DFT results

Compound  Space group  Method  Result
CaLa3Sn2  P-3m1  PET-MAD-S 1.6 (machine-learned potential)  shear modulus (VRH average) 20.05 GPa; Young's modulus E in the Hill approximation 52.43 GPa; Γ-point frequency of the computational cell's topmost phonon branch 173.7 cm^-1; Poisson's ratio from the Hill-averaged bulk and shear moduli 0.307; longitudinal sound velocity vl (polycrystalline) 3.437 km/s; polycrystalline transverse sound velocity 1.813 km/s
Pb2Sn2Si4C5Ge3  Pm, no. 6  MACE-MPA-0 (machine-learned potential)  shear modulus (VRH average) 29.13 GPa; Young's modulus E in the Hill approximation 77.95 GPa; Γ-point frequency of the computational cell's topmost phonon branch 620.7 cm^-1; alloy formation enthalpy from the Pm parent compounds Sn4Si4C5Ge3 and Pb4Si4C5Ge3 -13.09 meV atom⁻¹; Poisson's ratio from the Hill-averaged bulk and shear moduli 0.338; longitudinal sound velocity vl (polycrystalline) 4.417 km/s
AlSc5N6  C2/m, no. 12  GGA-PBE  shear modulus (VRH average) 151.8 GPa; Young's modulus E in the Hill approximation 364.6 GPa
TiVZrHfO8  Pm, no. 6  MACE-MPA-0 (machine-learned potential)  shear modulus (VRH average) 18.79 GPa; Young's modulus E in the Hill approximation 52.63 GPa; Γ-point frequency of the computational cell's topmost phonon branch 960.5 cm^-1; alloy formation enthalpy from the Pm parent compounds HfZr2TiO8 and HfV2TiO8 -0.051 meV atom⁻¹; Poisson's ratio from the Hill-averaged bulk and shear moduli 0.401; longitudinal sound velocity vl (polycrystalline) 5.627 km/s
PbCdNi2  P-6m2, no. 187  PET-OMat-S (machine-learned potential)  shear modulus (VRH average) 40.41 GPa; Young's modulus E in the Hill approximation 105.9 GPa; second-order elastic constant C11 161.8 GPa; second-order elastic constant C12 75.67 GPa; second-order elastic constant C13 52.04 GPa; second-order elastic constant C33 155.5 GPa
ordered MoAs0.5P0.5  Pmc21, no. 26  PET-OMat-S (machine-learned potential)  shear modulus (VRH average) 82.40 GPa; Young's modulus E in the Hill approximation 213.4 GPa
ZrSnS4  Imma  MACE-MPA-0+D3(BJ) (machine-learned potential)  shear modulus (VRH average) 24.80 GPa; Young's modulus E in the Hill approximation 64.03 GPa; Poisson's ratio from the Hill-averaged bulk and shear moduli 0.291; longitudinal sound velocity vl (polycrystalline) 4.548 km/s; polycrystalline transverse sound velocity 2.469 km/s; Debye characteristic temperature from elastic data 288.3 K
In6Se3Te2S  Cm  PBE+D3(BJ)  shear modulus (VRH average) 13.82 GPa; Young's modulus E in the Hill approximation 35.09 GPa; Γ-point frequency of the computational cell's topmost phonon branch 273.0 cm^-1; alloy formation enthalpy from the R3m parent compounds In2SeS and In2SeTe -3.649 meV atom⁻¹
Si7Ge3CSn3  Cm, no. 8  PET-MAD-S 1.6 (machine-learned potential)  shear modulus (VRH average) 46.75 GPa; Young's modulus E in the Hill approximation 116.2 GPa; Γ-point frequency of the computational cell's topmost phonon branch 689.0 cm^-1; Poisson's ratio from the Hill-averaged bulk and shear moduli 0.243; longitudinal sound velocity vl (polycrystalline) 5.686 km/s; polycrystalline transverse sound velocity 3.312 km/s
SnPbAg  Fmmm, no. 69  MACE-MPA-0 (machine-learned potential)  shear modulus (VRH average) 10.73 GPa; Young's modulus E in the Hill approximation 29.95 GPa; Poisson's ratio from the Hill-averaged bulk and shear moduli 0.395; longitudinal sound velocity vl (polycrystalline) 2.571 km/s; polycrystalline transverse sound velocity 1.070 km/s; Debye characteristic temperature from elastic data 122.3 K
ordered InP0.8Sb0.2  R3m, no. 160  PET-OMAD-S+D3(BJ) (machine-learned potential)  shear modulus (VRH average) 19.80 GPa; Young's modulus E in the Hill approximation 53.75 GPa; second-order elastic constant C11 97.91 GPa; second-order elastic constant C12 47.77 GPa; second-order elastic constant C13 39.86 GPa; second-order elastic constant C33 115.1 GPa
ordered Hf0.5Ti1.5N  Amm2, no. 38  PET-OMAD-S (machine-learned potential)  shear modulus (VRH average) 122.5 GPa; Young's modulus E in the Hill approximation 303.5 GPa; Poisson's ratio from the Hill-averaged bulk and shear moduli 0.239; longitudinal sound velocity vl (polycrystalline) 6.867 km/s; polycrystalline transverse sound velocity 4.023 km/s; Debye characteristic temperature from elastic data 567.7 K